Computed values

[RPBE + harmonic transition-state theory on rescaled r²SCAN geometries and vibrations] Ti2CN in #141, diffusion of interstitial hydrogen, tunneling neglected, along the fastest direction [001] (remark: not checked against measurements; most of the impurity would be trapped at vacancies, so a measured diffusivity would be lower): common logarithm of the diffusion constant in m² s⁻¹ at 100 °C = -12.0, common logarithm of the diffusion constant in m² s⁻¹ at 400 °C = -9.5, common logarithm of the diffusion constant in m² s⁻¹ at 800 °C = -8.3, activation energy for diffusion from the Arrhenius slope at 400 °C = 0.43 eV, base-10 logarithm of the Arrhenius prefactor for diffusion in m²/s at 400 °C = -6.3
[PBEsol] Cl replacing Ti at the (011) twin boundary in C54-phase TiSi2, A = 1.13 nm² per solute, unit cell set with c > b > a (remark: not checked against measurements): ΔW_sep per solute atom (Rice-Wang), solute at the most stable site of either fracture surface, negative for embrittlement = -4.50 eV
[ωB97M-V/C-PCM//B3LYP-D4 with no outer waters] the aqueous equilibrium [Co(H2O)6]²⁺ + CH4N2O ⇌ [Co(CH4N2O)(H2O)5]²⁺ + H2O, ligand, in any protonation state: urea (remark: the same calculation in ωB97M-V/SMD missed its lab check): log K for binding at 25 °C = 1.8
[HSE06 at r²SCAN's lattice] quartz (SiO2) in #154, magnesium–carbon complex (Mg_Si–C_O), charge +1, C1 symmetry, local vibrational mode: the only one, mainly a stretch of O-C (remark: its lab check passed, but had no case like this; may lie within the host's longitudinal optical band): harmonic vibrational frequency (72-site supercell, single k-point) = 1329 cm-1